* In2GaN3 (space group P3m1), Cd substituting for Ga (site 1 of 2), 1 in 6: DFT (PBE) (remark: doubtful: it includes the strain energy of another functional's geometry) substitutional energy 2.57 eV
* CoAl (space group R-3m), Fe substituting for Co, 1 in 16: DFT (PBEsol) substitutional energy 0.27 eV
* Mo3S5Se3W (space group Pm), substitutional bismuth impurity at the selenium site (Bi(Se)) (next to 3 Mo), substituted fraction x = 1/6: PET-OMat-S+D3(BJ) (machine-learned potential) substitutional energy 1.56 eV
* AlB2GaN4 (space group P3m1), substitutional carbon impurity at the nitrogen site (C(N)) (next to 1 B), substituted fraction x = 1/16: DFT-LDA substitutional energy 4.14 eV
* Ge2Sb4SeTe7 (space group P1), substitutional cadmium impurity at the antimony site (Cd(Sb)) (site 3 of 4), substituted fraction x = 1/8: DFT-LDA (remark: doubtful: it includes the strain energy of another functional's geometry) substitutional energy -0.18 eV
* Mo3Te8Zr (space group Pm), substitutional phosphorus impurity at the tellurium site (P(Te)) (site 3 of 8), substituted fraction x = 1/16: r²SCAN+rVV10 (remark: doubtful: it includes the strain energy of another functional's geometry) substitutional energy 0.52 eV
* Li16N8Nb2O (space group R-3), substitutional sulfur impurity at the nitrogen site (S(N)) (site 1 of 2), substituted fraction x = 1/8: MACE-MPA-0 (machine-learned potential) substitutional energy -0.04 eV
* In2AlGaSSe3 (space group P3m1), Ge substituting for Al, 1 in 4: r²SCAN+rVV10 (remark: doubtful: it includes the strain energy of another functional's geometry) substitutional energy 2.13 eV
* Ge2Se2SnTe (space group P3m1), substitutional gallium impurity at the tin site (Ga(Sn)), substituted fraction x = 1/4: MACE-MPA-0 (machine-learned potential) substitutional energy 0.14 eV
* Cu4ScY3 (space group Im-3m), substitutional strontium impurity at the scandium site (Sr(Sc)), substituted fraction x = 1/4: r²SCAN+D3(BJ) substitutional energy 0.66 eV
* HfSn4S7Se3 (space group P1), As substituting for Se (site 1 of 3), 1 in 6: DFT (PBE) (remark: doubtful: it includes the strain energy of another functional's geometry) substitutional energy 1.48 eV
* Al3As3Ga2InP3 (space group Cm), substitutional sulfur impurity at the phosphorus site (S(P)) (site 1 of 2), substituted fraction x = 1/9: PET-OMAD-S+D3(BJ) (machine-learned potential) substitutional energy -0.74 eV
* Mo2Se3Te (space group P3m1), Sb substituting for Se (site 2 of 3), under -1.5% of biaxial strain in the (0001) plane, 1 in 27: PET-OMAD-S+D3(BJ) (machine-learned potential) substitutional energy 1.36 eV
* cubic SbTi3, substitutional lead impurity at the antimony site (Pb(Sb)), substituted fraction x = 1/8: MACE-MPA-0 (machine-learned potential) substitutional energy 1.26 eV
* BaThTe4 (space group C2/m), I substituting for Te (next to 1 Te), 1 in 24: SevenNet-l3i5 (machine-learned potential) substitutional energy -0.15 eV
* GaN6Sc5 (space group C2/m), substitutional cadmium impurity at the scandium site (Cd(Sc)) (site 1 of 3), substituted fraction x = 1/10: DFT (PBEsol) substitutional energy 6.49 eV
* MoSeTe3W (space group P3m1), substitutional sulfur impurity at the selenium site (S(Se)), substituted fraction x = 1/4: optB88-vdW (remark: doubtful: it includes the strain energy of another functional's geometry) substitutional energy -0.46 eV
* Al2SeS (space group P-6m2), N substituting for S, 1 in 8: PET-OMat-S+D3(BJ) (machine-learned potential) substitutional energy 1.35 eV
* wurtzite cadmium telluride, substitutional indium impurity at the cadmium site (In(Cd)), substituted fraction x = 1/18: PET-OMat-S+D3(BJ) (machine-learned potential) substitutional energy 0.43 eV
* CFe2Li2S (space group P4mm), substitutional nitrogen impurity at the carbon site (N(C)), substituted fraction x = 1/4: LAK (remark: doubtful: it includes the strain energy of another functional's geometry) substitutional energy -0.59 eV
* NZr2 (space group P4_2/mnm), substitutional tin impurity at the zirconium site (Sn(Zr)), substituted fraction x = 1/16: r2SCAN meta-GGA substitutional energy 3.01 eV
* Pt3SSe7Ti (space group Pm), substitutional tellurium impurity at the selenium site (Te(Se)) (site 2 of 7), substituted fraction x = 1/14: DFT (PBE) (remark: doubtful: it includes the strain energy of another functional's geometry) substitutional energy 0.17 eV
* orthorhombic calcium bromide, substitutional iodine impurity at the bromine site (I(Br)), substituted fraction x = 1/16: SevenNet-0 (machine-learned potential) substitutional energy 0.69 eV
* ordered Hf0.5Ti0.5N (space group P-6m2), substitutional tungsten impurity at the titanium site (W(Ti)), substituted fraction x = 1/9: optB88-vdW (remark: doubtful: it includes the strain energy of another functional's geometry) substitutional energy 2.98 eV
* ordered Ga0.5Al0.5As (space group P1), substitutional lead impurity at the aluminum site (Pb(Al)) (site 1 of 3), substituted fraction x = 1/6: revTPSS (remark: doubtful: it includes the strain energy of another functional's geometry) substitutional energy 2.19 eV
* ordered In0.5Al0.5N (space group P3m1), substitutional oxygen impurity at the nitrogen site (O(N)) (next to 3 Al and 1 In), substituted fraction x = 1/18: MACE-MPA-0 (machine-learned potential) substitutional energy -2.56 eV
* C2SiW (space group P6_3mc), substitutional aluminum impurity at the silicon site (Al(Si)), substituted fraction x = 1/8: DFT (PBEsol) substitutional energy 0.34 eV
* Li2PbGeSe4 (space group I-4), Sb substituting for Pb, 1 in 4: DFT (PBE) (remark: doubtful: it includes the strain energy of another functional's geometry) substitutional energy 1.38 eV
* In3Al3SbP2As3 (space group P31m), Ga substituting for Al, 1 in 9: DFT (PBEsol) substitutional energy 0.30 eV
* Al4As4GaSb (space group Cm), substitutional germanium impurity at the arsenic site (Ge(As)) (site 4 of 4), substituted fraction x = 1/12: DFT-LDA (remark: doubtful: it includes the strain energy of another functional's geometry) substitutional energy 1.49 eV
* FeSi-type GaPt, substitutional mercury impurity at the gallium site (Hg(Ga)), substituted fraction x = 1/16: DFT (PBE) substitutional energy 1.79 eV
* O6Se2Sn (space group Pa-3), substitutional indium impurity at the tin site (In(Sn)), substituted fraction x = 1/4: DFT (PBE) substitutional energy 1.87 eV